PBEsol gives AlO2Rb(110) surface (space group I-42d) (slab thickness = 7.9 Å) a surface formation energy of 1.18 J/m².
r2SCAN gives the (001) surface of MnPt3Cu (space group Cmcm) (5.8 Å film) (remark: not the ground state) a surface formation energy of 2.05 J/m².
LDA predicts that CuPtSb(001) surface (space group Cmce) (slab thickness = 6.4 Å) (remark: doubtful: it includes the strain energy of another functional's geometry) has a surface formation energy of 1.76 J/m².
MACE-MPA-0 (machine-learned potential) gives MgO6Zn5(100) surface (space group C2/m) (slab thickness = 19.1 Å) a surface formation energy of 0.64 J/m².
PET-OMat-S (machine-learned potential) gives Si3Ti2V(010) surface (space group Amm2) (slab thickness = 3.7 Å) a surface formation energy of 2.02 J/m².
MACE-MPA-0 (machine-learned potential) predicts that AgCu2Mg3(110) surface (space group P4/mmm) (slab thickness = 6.6 Å) has a surface formation energy of 0.87 J/m².
PBEsol gives Co2CuRu3(010) surface (space group Amm2) (slab thickness = 6.6 Å) a surface formation energy of 3.01 J/m².
r2SCAN+rVV10 predicts that Au6Cu5In(001) surface (space group P2/m) (slab thickness = 19.9 Å) has a surface formation energy of 1.55 J/m².
HSE06 predicts that HfLa2MgO6(11-20) surface (space group R-3) (slab thickness = 5.7 Å) (remark: doubtful: the reference from which the result counts may be unsound) has a surface formation energy of 1.02 J/m².
LDA gives Ir2MgTa(110) surface (space group P4/mmm) (slab thickness = 6.3 Å) (remark: doubtful: it includes the strain energy of another functional's geometry) a surface formation energy of 2.75 J/m².
r2SCAN gives IrZnZr2(001) surface (space group P21/m) (slab thickness = 12.2 Å) a surface formation energy of 2.11 J/m².
r2SCAN predicts that the (110) surface of Y2Cu2Ga (space group Cmmm) (11.6 Å film) has a surface formation energy of 1.42 J/m².
rev-vdW-DF2 predicts that BaGePd(001) surface (space group P213) (slab thickness = 13.5 Å) (remark: doubtful: it includes the strain energy of another functional's geometry) has a surface formation energy of 0.99 J/m².
SCC-DFTB (tight binding) gives Ag(311) surface (space group Fm-3m) (slab thickness = 9.8 Å) a surface formation energy of 1.22 J/m². As measured, Ag (Fm-3m) has a mean surface energy of 1.14 J/m² (crystal-vapor).
PET-OMAD-S (machine-learned potential) predicts that Mg4RhSc5(110) surface (space group P4/mmm) (slab thickness = 9.2 Å) has a surface formation energy of 1.08 J/m².
HSE06 gives AsLa2Te(110) surface (space group P4/mmm) (slab thickness = 9.4 Å) (remark: doubtful: it includes the strain energy of another functional's geometry) a surface formation energy of 0.45 J/m².
MACE-MPA-0 (machine-learned potential) predicts that CdPb3Te4(11-20) surface (space group R-3m) (slab thickness = 4.5 Å) has a surface formation energy of 0.10 J/m².
r2SCAN gives GaInSb2(110) surface (space group Pmc21) (slab thickness = 15.4 Å) a surface formation energy of 0.44 J/m².
PBEsol predicts that AlCr2Fe(110) surface (space group F-43m) (slab thickness = 8.0 Å) (remark: doubtful) has a surface formation energy of 2.59 J/m².
HSE06 predicts that the (010) surface of MgBeSe2 (space group Cm) (9.6 Å film) has a surface formation energy of 0.40 J/m².
PBEsol predicts that BaOSZn(11-20) surface (space group P3m1) (slab thickness = 4.0 Å) has a surface formation energy of 0.47 J/m².
PBEsol predicts that K2Pt(110) surface (space group Fm-3m) (slab thickness = 10.6 Å) has a surface formation energy of 0.26 J/m².
PBEsol predicts that NdNi2P2(100) surface (space group I4/mmm) (slab thickness = 3.9 Å) has a surface formation energy of 1.58 J/m².
r2SCAN+rVV10 gives CoGe2Hf(101) surface (space group P4/nmm) (slab thickness = 10.4 Å) a surface formation energy of 1.97 J/m².